Computed values

crystal & symmetry & theory & remark & result \\
\hline
GaInTeS5 & P1, triclinic & WC & doubtful & orientationally averaged effective hole mass (harmonic average) 1.660 m₀ \\
Pb2MgSSe2 & P-3m1, trigonal & DFT (LDA) & - & orientationally averaged effective hole mass (harmonic average) 0.158 m₀ \\
TiRhBi & F-43m & vdW-DF & - & orientationally averaged effective hole mass (harmonic average) 0.573 m₀; Voigt–Reuss–Hill shear modulus 29.42 GPa; Young's modulus (Voigt–Reuss–Hill average) 80.91 GPa; elastic stiffness constant C11 160.3 GPa; elastic stiffness constant C12 82.09 GPa \\
TaCs2SCl5 & I4mm, tetragonal & DFT-PBEsol & - & orientationally averaged effective hole mass (harmonic average) 1.941 m₀; Voigt–Reuss–Hill shear modulus 5.86 GPa; Young's modulus (Voigt–Reuss–Hill average) 15.00 GPa; elastic stiffness constant C11 22.63 GPa; elastic stiffness constant C12 5.66 GPa \\
ScAlTa2O8 (scandium aluminum tantalum oxide) & P2/m, monoclinic & DFT (r2SCAN) & - & orientationally averaged effective hole mass (harmonic average) 1.869 m₀ \\
Mg2AsSbO6 & R-3, rhombohedral & DFT (r2SCAN) & - & orientationally averaged effective hole mass (harmonic average) 1.206 m₀ \\
CdBeSSe & Pmm2, orthorhombic & GLLB-SC & - & orientationally averaged effective hole mass (harmonic average) 0.430 m₀ \\
ZnCdAl2I8 (zinc cadmium aluminum iodide) & P1, triclinic & HSE06+D3(BJ) & doubtful & orientationally averaged effective hole mass (harmonic average) 1.342 m₀ \\
KRbAl2O4 (potassium rubidium aluminum oxide) & I-4, tetragonal & DFT-PBEsol & - & orientationally averaged effective hole mass (harmonic average) 1.941 m₀; Voigt–Reuss–Hill shear modulus 30.22 GPa; Young's modulus (Voigt–Reuss–Hill average) 79.55 GPa; highest zone-center phonon frequency of the computed cell 845.0 cm⁻¹; RbAlO2–KAlO2 mixing energy (I-42d endmembers as reference) 4.811 meV per atom; polycrystalline Poisson's ratio ν (Hill average) 0.316 \\
ZnIn2S2Se2 & C2 & DFT (LDA) & - & orientationally averaged effective hole mass (harmonic average) 0.297 m₀ \\
Ba4Zn2SbAsBi2 & Cm & r2SCAN+D3(BJ)-ATM & doubtful: the gap is so narrow that the bands may be inverted & orientationally averaged effective hole mass (harmonic average) 0.169 m₀ \\
Ga2In2S3Te & Cm, monoclinic & rVV10 & - & orientationally averaged effective hole mass (harmonic average) 0.240 m₀; Voigt–Reuss–Hill shear modulus 16.10 GPa; Young's modulus (Voigt–Reuss–Hill average) 41.03 GPa; highest zone-center phonon frequency of the computed cell 304.1 cm⁻¹; polycrystalline Poisson's ratio ν (Hill average) 0.275 \\
In2AlGaAs2Sb2 & Pm & hybrid DFT (HSE06) & doubtful & orientationally averaged effective hole mass (harmonic average) 0.102 m₀ \\
RbLiZnSe2 (rubidium lithium zinc selenide) & I-4m2, tetragonal & DFT-PBEsol & doubtful & orientationally averaged effective hole mass (harmonic average) 0.538 m₀ \\
PtSiS & Pca21, orthorhombic & DFT-PBEsol & - & orientationally averaged effective hole mass (harmonic average) 0.389 m₀; Voigt–Reuss–Hill shear modulus 89.15 GPa; Young's modulus (Voigt–Reuss–Hill average) 226.7 GPa; polycrystalline Poisson's ratio ν (Hill average) 0.272; speed of sound (longitudinal, polycrystalline) 5.673 km s⁻¹ \\
KAlS2 (potassium aluminum sulfide) & I-4m2, tetragonal & DFT (r2SCAN) & - & orientationally averaged effective hole mass (harmonic average) 1.172 m₀ \\
In4Se5S & Cm, monoclinic & HSE06+D3(BJ) & - & orientationally averaged effective hole mass (harmonic average) 0.543 m₀; highest zone-center phonon frequency of the computed cell 304.9 cm⁻¹; In2S3–In2Se3 mixing energy (Cm endmembers as reference) 3.991 meV per atom \\
NaBrF4 & I-4, tetragonal & DFT (r2SCAN) & doubtful & orientationally averaged effective hole mass (harmonic average) 6.057 m₀ \\
K3TaTe4 (potassium tantalum telluride) & I-43m, cubic & mBJ & - & orientationally averaged effective hole mass (harmonic average) 0.892 m₀ \\
YTeI & Pmmn, orthorhombic & SCAN+rVV10 & doubtful & orientationally averaged effective hole mass (harmonic average) 0.457 m₀ \\
Zn3HgS2Se2 & Pm, monoclinic & GLLB-SC & - & orientationally averaged effective hole mass (harmonic average) 0.337 m₀ \\
Zn2Ca2AsS2Cl & Imm2, orthorhombic & DFT-PBEsol & - & orientationally averaged effective hole mass (harmonic average) 0.716 m₀ \\
Ca2Ga2Al2Se3S5 & P1 & DFT-PBEsol & - & orientationally averaged effective hole mass (harmonic average) 1.178 m₀; Voigt–Reuss–Hill shear modulus 15.97 GPa; Young's modulus (Voigt–Reuss–Hill average) 42.96 GPa; highest zone-center phonon frequency of the computed cell 454.2 cm⁻¹; polycrystalline Poisson's ratio ν (Hill average) 0.345; speed of sound (longitudinal, polycrystalline) 4.455 km s⁻¹ \\
Ag2Cu2TiS4 (silver copper titanium sulfide) & I-42m, tetragonal & DFT (r2SCAN) & - & orientationally averaged effective hole mass (harmonic average) 1.122 m₀ \\
Au3La3SbAs2H3 & R3, rhombohedral & mBJ & - & orientationally averaged effective hole mass (harmonic average) 0.282 m₀ \\
BiSb3S4TeSe & Cm, monoclinic & rVV10 & - & orientationally averaged effective hole mass (harmonic average) 0.622 m₀; Voigt–Reuss–Hill shear modulus 19.74 GPa; Young's modulus (Voigt–Reuss–Hill average) 49.24 GPa; highest zone-center phonon frequency of the computed cell 241.8 cm⁻¹; BiSb3S4Te2–BiSb3S4Se2 mixing energy (Cm endmembers as reference) 2.611 meV per atom; polycrystalline Poisson's ratio ν (Hill average) 0.247 \\
SrAs2SeS3 & P1 & DFT (r2SCAN) & doubtful & orientationally averaged effective hole mass (harmonic average) 1.308 m₀ \\
SnCa2GeSe4 & P2/m, monoclinic & DFT-PBEsol & - & orientationally averaged effective hole mass (harmonic average) 0.315 m₀; Voigt–Reuss–Hill shear modulus 32.70 GPa; Young's modulus (Voigt–Reuss–Hill average) 81.94 GPa; polycrystalline Poisson's ratio ν (Hill average) 0.253; speed of sound (longitudinal, polycrystalline) 4.509 km s⁻¹ \\
HgZn7S8 (mercury zinc sulfide) & P3m1, trigonal & PBEsol+U & - & orientationally averaged effective hole mass (harmonic average) 0.553 m₀ \\
RuTeSe & Pmn21, orthorhombic & DFT (r2SCAN) & - & orientationally averaged effective hole mass (harmonic average) 0.554 m₀ \\
KAgCdS2 (potassium silver cadmium sulfide) & P2/c, monoclinic & mTASK & - & orientationally averaged effective hole mass (harmonic average) 1.242 m₀ \\
ScTaO4 (scandium tantalum oxide) & I41md, tetragonal & DFT (LDA) & - & orientationally averaged effective hole mass (harmonic average) 2.126 m₀ \\